monoclinic Ba2Al2O5 (C2/m, #12) / HSE06 / computed band-gap energy: 5.23 eV
trigonal TiSi3C4 (P3m1, #156) / r2SCAN / computed band-gap energy: 1.20 eV